With DFT-r2SCAN, we obtain for intermetallic Sr$_{2}$PdPt$_{4}$Sn$_{3}$ (space group P$\bar{4}$m2, No. 115) an ε$_{1}$ at 633 nm of -6.4 and an ε″(633 nm) of 14.
With DFT-r2SCAN, we obtain for intermetallic Cu$_{4}$Ag$_{3}$ (space group C2/m, No. 12) an ε$_{1}$ at 633 nm of -12 and an ε″(633 nm) of 5.2.
With DFT-r2SCAN, we obtain for the strontium palladium antimonide SrPd$_{2}$Sb$_{2}$ (space group P4/nmm, No. 129) an ε$_{1}$ at 633 nm of -6.9 and an ε″(633 nm) of 7.9.
Calculations on Ag3Au2Ga (space group Pmm2) with DFT-r2SCAN yield an ε$_{1}$ at 633 nm of -15 and an ε″(633 nm) of 11.
Calculations on intermetallic YAgGa$_{2}$ (space group Pnma, No. 62) with DFT-r2SCAN yield an ε$_{1}$ at 633 nm of 7.6 and an ε″(633 nm) of 33.
Calculations on BaLa5In6 (space group P2/m) with DFT-r2SCAN yield an ε$_{1}$ at 633 nm of -3.8 and an ε″(633 nm) of 24.
With DFT-r2SCAN, we obtain for intermetallic BaCa$_{2}$Ag$_{4}$ (space group Immm, No. 71) an ε$_{1}$ at 633 nm of -8.9 and an ε″(633 nm) of 8.2.
Calculations on intermetallic PtGa$_{2}$Al$_{8}$ (space group C2/m, No. 12) with DFT-r2SCAN yield an ε$_{1}$ at 633 nm of -23 and an ε″(633 nm) of 42.